Computed values

compound  case  method  remark  result
fluorinated ZnO(10-10) in the wurtzite structure, 11.9×10¹⁴ F/cm²  ligand transfer F* + HBr → Br* + HF, which hands Br to a top Zn atom (originally bonded to 4 F and 1 O), 1.34 nm² slab cell  rev-vdW-DF2//r²SCAN+rVV10  not checked against measurements; the surface is metastable, as it has a lower form  initial-state adsorption energy E_ads (negative values indicate binding) -0.28 eV; E_rxn, isolated reactants to isolated products -0.69 eV; E(adsorbed products) − E(separated reactants) -0.84 eV; desorption energy (E_des) of the gas-phase product 0.15 eV
Si(100)-(2×1) slab fully H-capped at the dimers, one H per dimer atom  etch step (*Si)2(*SiH)SiH + Cl2(g) → (*Si)2SiHCl + *SiHCl (Cl2 breaking the Si-Si dimer bond), 1.18 nm² slab cell  HSE06-D3(BJ)//r²SCAN+rVV10  not checked against measurements  initial-state adsorption energy E_ads (negative values indicate binding) -0.23 eV; product energy with respect to the separated reactants -3.49 eV
alpha-cristobalite SiO2 (101) surface, single silanol coverage 4.9 /nm²  reaction O-Hf(C5H5)(NMe2)2* + H2 → O-HfH(C5H5)(NMe2)* + HNMe2 (co-reactant's ligand exchange; following O-H* + HfCp(NMe2)3 → O-Hf(C5H5)(NMe2)2* + HNMe2; the grafted Hf is bonded to one O of the surface), in-plane supercell area 1.63 nm²  r²SCAN+rVV10  not checked against measurements  binding energy before reaction (negative if bound) -0.05 eV
Ge(001)-(2×1):Cl surface, apart from the reacting sites  reaction GeH4(g) → GeH3* + H* (dissociative adsorption) at the two atoms of one dimer (bare Ge and bare Ge), in-plane supercell area 2.56 nm²  r²SCAN+rVV10  not checked against measurements  binding energy before reaction (negative if bound) -0.65 eV; best-site reaction energy, separated reactants to product (best of the sites found) -1.91 eV
OH-covered bixbyite In2O3(111), bridging OH site density 3.4 per nm²  reaction O-H* + SiH(NMe2)3 → O-SiH(NMe2)2* + HNMe2 (first ligand exchange), in-plane supercell area 1.78 nm²  HSE06-D3(BJ)//r²SCAN+rVV10  not checked against measurements  binding energy before reaction (negative if bound) -1.21 eV; energy of reaction between isolated reactants and isolated products -1.63 eV; reaction energy from separated reactants to separated products, best site found -1.76 eV; reaction energy excluding product desorption (separated reactants to adsorbed products) -2.13 eV; E_des of the gaseous product 0.49 eV
H-precovered Si(001)-(2×1), reaction site excepted, with one Sb atom as the nearest non-bonded top-layer neighbour of like type  reaction Si2H6(g) → SiH3* + SiH3* (dissociative adsorption) at the two atoms of one dimer (bare Si and bare Si), no hydrogen adsorbed on antimony, 2.36 nm^2 supercell  r²SCAN+rVV10  not checked against measurements  binding energy before reaction (negative if bound) -0.49 eV; E_rxn (product vs. separated reactants) -2.70 eV
β-Si3N4(0001) with 6.0 NH2 and 6.0 NH per nm²  reaction N-SiH2Cl* + NH2 → N-SiHCl* + NH3 (hydrogen abstraction by a radical; following N-H* + SiH2Cl2 → N-SiH2Cl* + HCl; the grafted Si is bonded to one NH of the surface), 1.50 nm² cell  r²SCAN+rVV10  not checked against measurements; no other adsorption site was searched  initial-state adsorption energy ΔE_ads (negative if energetically favourable) -0.23 eV
clean (11-20)-oriented GaN surface  reaction Al(CH3)3(g) → Al(CH3)2* + CH3* (dissociative adsorption; Al(CH3)2 goes to the N atom and CH3 to the Ga atom) at two bonded surface atoms (bare Ga and bare N), in-plane supercell area 1.14 nm²  rev-vdW-DF2//r²SCAN+rVV10  not checked against measurements  binding energy before reaction (negative if bound) -2.31 eV; best-site reaction energy, separated reactants to product (best of the sites found) -2.13 eV
otherwise H-covered 4H-SiC(11-20)  reaction SiH2Cl2(g) → SiHCl2* + H* (dissociative adsorption; SiHCl2 goes to the C atom and H to the Si atom) at two bonded surface atoms (bare Si and bare C), 1.07 nm² cell  RPBE//r²SCAN+rVV10  not checked against measurements  binding energy before reaction (negative if bound) 0.22 eV; E_rxn (product vs. separated reactants) -1.33 eV
otherwise pristine GaP(001)-2×4 in the mixed-dimer model  reaction H2(g) + CH3* → H* + CH4(g) (exchange with a surface group; the molecule's H atom bonds to the surface group's C atom, and the rest of the molecule stays on the surface) at a surface Ga atom, co-adsorbed H on an adjacent P, slab supercell with 2.36 nm² surface area per side  r²SCAN+rVV10  not checked against measurements  binding energy before reaction (negative if bound) -0.05 eV; energy of reaction between isolated reactants and isolated products -0.40 eV; reaction energy excluding product desorption (separated reactants to adsorbed products) -0.51 eV; E_des of the gaseous product 0.12 eV
Si0.5Ge0.5(100)-(2×1), with one F on each dimer atom  etch step (*Si)2(*SiF)GeF + HF(g) → (*Si)(*SiF)GeF2 + *SiH (HF breaking the Ge-Si back bond), at a site where one Ge atom starts bonded to F at 1.74, Si at 2.40, Si at 2.41, Si at 2.46 Å, 1.22 nm² cell  HSE06-D3(BJ)//r²SCAN+rVV10  not checked against measurements; one random arrangement of the alloy  initial-state adsorption energy E_ads (negative values indicate binding) -0.46 eV; product energy with respect to the separated reactants 0.23 eV
pristine Ru(0001) surface  reaction MoF6 → MoF5* + F* (dissociative adsorption), in-plane supercell area 1.01 nm²  r²SCAN+rVV10  not checked against measurements  binding energy before reaction (negative if bound) -2.33 eV; E_rxn (product vs. separated reactants) -2.75 eV; best-site reaction energy, separated reactants to product (best of the sites found) -2.96 eV